Calculated properties

When a Hf atom (bonded to 6 O at 1.95 to 2.49 Å; 0.8 Å into the amorphous SiO2 from the SiO2/HfO2 interface nearest the channel's lower face) in a stack of HfO2/SiO2 on a (001)-oriented silicon substrate is calculated with r²SCAN ΔSCF on HSE06 geometries (remark: atoms' shifts narrowly missed their lab check; one small model of the interface; a final state kept from drawing electrons into an empty level; the frozen core made Hf's shifts 21% too large in test molecules; includes this model's interface dipole), the core-level shift (CLS) of Hf 4f from its mean binding energy at interior sites of the amorphous HfO2 is 0.46 eV.
When a Hf atom (bonded to 5 O at 1.90 to 2.19 Å; 2.1 Å from the defect's centre; 1.7 Å into the monoclinic HfO2 from the interface) at an O vacancy (charge 0; 3.5 Å into the monoclinic HfO2 from the interface) in a stack of monoclinic HfO2(001) film on an amorphous SiO2 substrate is calculated with HSE06 ΔSCF (remark: atoms' shifts narrowly missed their lab check; one small model of the interface; the frozen core made Hf's shifts 21% too large in test molecules), the Hf 4f chemical shift relative to the same atom in the absence of the defect is -0.81 eV.
When a Hf atom (bonded to 6 O at 1.95 to 2.42 Å; 2.2 Å from the defect's centre; 5.0 Å into the amorphous HfO2 from the other interface) at an O vacancy (charge +2; 5.5 Å into the amorphous HfO2 from the interface) in a stack of amorphous In3GaZn2O8 capped with amorphous HfO2 is calculated with r²SCAN ΔSCF on HSE06 geometries (remark: atoms' shifts narrowly missed their lab check; one small model of the interface; includes a wider rearrangement of the stack; atoms move off their sites; the frozen core made Hf's shifts 21% too large in test molecules), the Hf 4f chemical shift relative to the same atom in the absence of the defect is 0.63 eV.
When a Hf atom (bonded to 6 O at 1.94 to 2.59 Å and 1 Si at 2.96 Å; 2.0 Å from the defect's centre; 1.3 Å into the orthorhombic Hf0.5Zr0.5O2 from the interface) at an O vacancy (charge 0; 0.4 Å into the orthorhombic Hf0.5Zr0.5O2 from the interface) in a stack of orthorhombic Hf0.5Zr0.5O2(100) on amorphous SiO2 is calculated with HSE06 ΔSCF (remark: atoms' shifts narrowly missed their lab check; one small model of the interface; the alloy is an ordered stand-in; the frozen core made Hf's shifts 21% too large in test molecules), the hafnium 4f binding-energy shift relative to the mean line inside defect-free orthorhombic Hf0.5Zr0.5O2 is -0.33 eV.
We ran HSE06 ΔSCF on r²SCAN geometries on a Ca-on-Hf substitution paired with a F-on-O substitution (Ca_Hf–F_O) in monoclinic HfO2 (charge -1, on the O site with 3 Hf at 2.04 to 2.14 Å, atom: Hf with 6 O at 2.03 to 2.22 Å and 1 F at 2.09 Å, 2.1 Å from the defect) (remark: such values missed their lab check, which had only other elements; the frozen core may make Hf's shifts 10 to 20% too large) and found that its Hf 4f core-level shift (CLS) referenced to the ideal bulk crystal is 0.13 eV.
When a Hf-on-In substitution paired with a N-on-O substitution (Hf_In–N_O) in bixbyite In2O3 (space group Ia-3) (charge 0, on the In site with 6 O at 2.13 to 2.23 Å, atom: Hf with 1 N at 2.07 Å and 5 O at 2.07 to 2.21 Å, part of the defect) is calculated with PBEsol ΔSCF on r²SCAN geometries (remark: such values missed their lab check, which had only other elements; the frozen core may make Hf's shifts 10 to 20% too large), the Hf 4f core-level binding energy shift relative to substitutional Hf on the In site in charge state +1 is -0.76 eV.
When a Ge-on-Al substitution paired with a Hf-on-Al substitution (Ge_Al–Hf_Al) in sapphire (Al2O3) (charge 0, atom: Hf with 6 O at 2.04 to 2.12 Å and 1 Ge at 2.56 Å, part of the defect) is calculated with HSE06 ΔSCF on r²SCAN geometries (remark: such values missed their lab check, which had only other elements; the frozen core may make Hf's shifts 10 to 20% too large), the Hf 4f core-level binding energy shift relative to substitutional Hf on the Al site in charge state +1 is -1.75 eV.
When a Hf atom (bonded to 6 O at 1.93 to 2.41 Å; 2.5 Å from the defect's centre; 6.1 Å into the amorphous HfO2 from the interface) at an O vacancy (charge +2; 4.2 Å into the amorphous HfO2 from the interface) in a stack of amorphous HfO2 on monolayer WS2 is calculated with PBEsol ΔSCF on HSE06+D3(BJ) geometries (remark: atoms' shifts narrowly missed their lab check; one small model of the interface; the frozen core made Hf's shifts 21% too large in test molecules), the Hf 4f chemical shift relative to the same atom in the absence of the defect is 0.68 eV, the initial-state component of the Hf 4f CLS vs. the same atom in the defect-free cell is 0.73 eV and the final-state component of the Hf 4f CLS vs. the same atom in the defect-free cell is -0.05 eV.